First-principles data

Compound  Symmetry  Case  lab value  Method  Computed band gap Eg [eV]
(110)-oriented CuHfSc₂ surface  P4/mmm  6.7 Å film  -  r2SCAN meta-GGA  0.00
(100)-oriented Pt₂Si₂Zr surface  P4/nmm  3.9 Å film  -  optPBE-vdW  0.00
Co3Si  Cmcm  (100) surface, 9.3 Å film  bulk Co3Si (phase not stated): band gap 0 eV (metallic, no gap)  r2SCAN+rVV10  0.00
Mo2AlSiGe2  Amm2  -  -  WC  0.00
NaCd4As3  R-3m  (11-20) surface, 6.7 Å film  -  DFT-LDA  0.00
Au₃Cu₂  Fmmm  -  -  r2SCAN+D3(BJ)  0.00
(112̄0)-oriented C₂Hf₃N₂Zr surface  R3m  8.1 Å film  -  HSE06 hybrid DFT  0.00
CsPtF6  -  (11-20) film, about 8 Å thick (on the ordered crystal's own axes), with Cl for the outermost F  -  r2SCAN meta-GGA  0.00
CuGeP₂  I4̄2d  -  -  HSE06 hybrid DFT  0.00
Cu5Zn2Al  -  (100) film, about 7 Å thick ({110} on the underlying tetragonal axes)  -  HISS  0.00
HfSiTa  P4/mbm  -  -  AM05  0.00
(110)-oriented RuTi₃ surface  P4/mmm  6.4 Å film  -  HSE03  0.00
(001)-oriented AuLa₂ surface  Pnma  14.1 Å film  -  HSE03  0.00
(112̄0)-oriented AsAuSn surface  P3m1  9.8 Å film  -  HSE06 hybrid DFT  0.00
CdGa₂GeO₆  C2/c  -  -  DFT-LDA  1.71
(010)-oriented Co₆CuNi₃ surface  Amm2  12.3 Å film  -  HSE06 hybrid DFT  0.00